DFT results

## silver tin antimonide AgSnSb in #156
HSE06 results
computed Eg: 0.0 eV

## TiSi2C3 in #156, neutral Si on the C site (Si_C) (next to 1 Si and 3 Ti), 54-atom cell, from the pure elements
r2SCAN results
E_f: 4.3 eV